Simulation summary

## Mg-Hf-Zr-In compound Mg₆HfZr₂In₃ (space group #12)
SevenNet-0 (machine-learned potential) results
shear sound speed (polycrystalline): 1.861 km/s
Θ_D (elastic): 224.1 K

## CaMg₂P₂O₈ (space group #147)
DD-r2SCANH results
calculated bandgap energy: 9.27 eV

## Fe2Pt3Mn (space group C2/m)
PBEsol results
remark: not the ground state
net spin moment: 1.68 μB/atom

## CdZn₃S₃Te (space group #8), ε_[100] = +3%, uniaxial
HSE06 results
longest Te–neighbour distance in the first coordination sphere: 2.727 angstrom
mean transverse normal strain: -0.920 %